Calculated properties

CrPt5 (Cmmm), (010) surface, film thickness 5.8 Å | r²SCAN | work function φ: 5.4 eV
MoNiAu2 (P4mm) | r²SCAN | formation energy from the elements: 0.1 eV/atom
Fe2Al (I4_1/amd) | GAM | net magnetization: 1.6 μB/atom
Sc3SiN (P4/mbm), (100) surface, film thickness 6.0 Å | HSE06 | DOS within ~0.2 eV of EF: 0.544 states/eV per atom
SrCaNI (R-3m) | PBEsol | bulk modulus B: 51 GPa
Pt3Au2 (P-3m1), Cu substituting for Au, 1-in-14 replacement | r²SCAN | lattice parameter along the a axis: 2.787 Å | c lattice constant: 11.88 Å | average bond length at the dopant site (12 nearest neighbors): 2.790 Å | volume change per atom: -0.928 %
K2PdF6 (P-3m1) | HISS | calculated maximum gap around the Fermi energy: 5.465 eV | calculated energy of the lowest unoccupied state relative to the highest occupied state: 5.465 eV
PtSnTe (Pca2_1), (100) surface, film thickness 9.7 Å | BEEF-vdW (remark: doubtful: it includes the strain energy of another functional's geometry) | surface energy: 0.8 J/m^2
Ir2ZnGa (P4/mmm), (110) surface, film thickness 6.4 Å | PBEsol | surface energy: 2.1 J/m^2
HfAlC2 (P4/mmm), (110) surface, film thickness 6.8 Å | HISS | calculated band gap Eg: 0.0 eV
AgCuAl2Se4 (I-42m), (100) surface, film thickness 11.2 Å | MS0 | E_vac − E_CBM: 4.8 eV
TiAlBrCl5 (P1) | r²SCAN | formation energy from the elements: -1.7 eV/atom